DFT results

An isolated sheet of HfS<sub>6</sub>Se<sub>2</sub>Sn<sub>3</sub> was studied in HSE06@PBE, where its E<sub>vac</sub> − E<sub>VBM</sub> equals 6.9 eV.
The (110) surface of SnGeO4 (I41md) (6.9 Å film) was studied in LDA, where its E<sub>vac</sub> − E<sub>VBM</sub> equals 8.4 eV.
Within PBE+D3(BJ), an isolated sheet of MgO<sub>4</sub>Sn<sub>3</sub> (Amm2) (1 ML) (remark: doubtful) is found to have an E<sub>vac</sub> − E<sub>VBM</sub> of 5.3 eV.
Within PBE0@PBE, an isolated sheet of Bi<sub>3</sub>SbTe<sub>6</sub> (Cm) (2-layer slab) is found to have an E<sub>vac</sub> − E<sub>VBM</sub> of 5.3 eV.
Within HSEsol, the (001) surface of rutile SnO2 (P42/mnm) (8.1 Å film) is found to have an E<sub>vac</sub> − E<sub>VBM</sub> of 7.8 eV. Experimentally, SnO2 (P42/mnm) has an ionisation energy of 8.6 eV.
Within HSE06@PBE, a (0 0 1) slab of SrZnO<sub>2</sub> (strontium zincate) (Pnma) (thickness t = 16.9 Å) is found to have an E<sub>vac</sub> − E<sub>VBM</sub> of 6.7 eV.
Within PBE+D3(BJ), an isolated sheet of ordered BiSbSe<sub>1.5</sub>Te<sub>1.5</sub> (Cm) (3-layer slab) (remark: doubtful) is found to have an E<sub>vac</sub> − E<sub>VBM</sub> of 5.3 eV.
Within PBEsol, a (0001) slab of K<sub>3</sub>P (tripotassium phosphide) (P6<sub>3</sub>/mmc) (thickness t = 4.9 Å) is found to have an E<sub>vac</sub> − E<sub>VBM</sub> of 2.0 eV.